First-principles data

Formula & Space group & Case & Functional & Remark & Energy of formation [eV] \\
\hline
Cd2ZnS2Se & Cm & neutral cadmium-on-zinc antisite defect (site 1 of 2), 24-atom cell, from the pure elements & PET-OMAD-S+D3(BJ) (machine-learned potential) & - & 0.31 \\
RuCu5 & C2/m & neutral Ru vacancy, 30-atom cell, Ru-rich & r²SCAN & - & 0.90 \\
lanthanum indium carbide La6In2C & Fm-3m & neutral indium-on-lanthanum antisite defect, 36-atom cell, from the pure elements & BEEF-vdW & doubtful: it includes the strain energy of another functional's geometry & 0.20 \\
Ti5Nb3C4 & Cm & neutral C vacancy (site 1 of 3), 24-atom cell, from the pure elements & PBEsol & - & 2.69 \\
manganese rhodium germanide Mn2Rh3Ge & P-3m1 & neutral rhodium-on-germanium antisite defect, 36-atom cell, from the pure elements & HSE06 & doubtful: it includes the strain energy of another functional's geometry & 3.15 \\
Pb6S2Se3Te & P-3m1 & neutral S vacancy, 36-atom cell, from the pure elements & r2SCAN+SOC & doubtful: it includes the strain energy of another functional's geometry & 2.04 \\
BeZn3S2Se2 & Cmm2 & neutral selenium vacancy defect, 32-atom cell, from the pure elements & SevenNet-l3i5+D3(BJ) (machine-learned potential) & - & 3.47 \\
TaNi7As2 & I4/mmm & neutral Ta vacancy, 50-atom cell, from the pure elements & vdW-DF2 & doubtful: it includes the strain energy of another functional's geometry & -0.12 \\
titanium nickel phosphide Ti4Ni2P3 & Amm2 & neutral titanium vacancy defect (site 3 of 3), 36-atom cell, from the pure elements & HSE06 & doubtful: it includes the strain energy of another functional's geometry & 3.00 \\
W-Mo-Cu-Al compound WMo3Cu2Al10 & Cmmm & neutral tungsten-on-molybdenum antisite defect (next to 12 Al), 32-atom cell, from the pure elements & r2SCAN+SOC & - & 0.65 \\
hafnium tin selenide Hf4SnSe10 & C2/m & neutral selenium vacancy defect (site 2 of 5), 30-atom cell, from the pure elements & HSE06+D3(BJ) & doubtful: it includes the strain energy of another functional's geometry & 2.94 \\
barium yttrium manganese sulfide BaYMnS4 & P21/m & neutral yttrium-on-manganese antisite defect, 28-atom cell, from the pure elements & r²SCAN & - & -2.06 \\
magnesium cadmium zinc selenide MgCd2ZnSe4 & Pm & neutral hydrogen in an interstitial position, 32-atom cell, from the pure elements & HSE06 & - & 1.92 \\
Sc6WSb2 & P31m & neutral Sb vacancy, 27-atom cell, from the pure elements & PBEsol & - & 3.74 \\
Hf-Pt-Pd-Cu compound HfPtPdCu & I-4m2 & neutral palladium-on-platinum antisite defect, 32-atom cell, from the pure elements & PET-OMat-S (machine-learned potential) & - & 0.51 \\
YPd9In2 & P4/mmm & neutral In vacancy, 24-atom cell, from the pure elements & HSE06 & doubtful: it includes the strain energy of another functional's geometry & 3.97 \\